Within r2SCAN, Mo at the Σ3 (112)[1-10] symmetric tilt grain boundary of bcc W (one solute atom per 0.74 nm²) (remark: not checked against measurements) is found to have a free surface segregation energy E_seg (bulk W substitutional reference, most stable site on either fracture surface, exothermic negative) of -0.35 eV.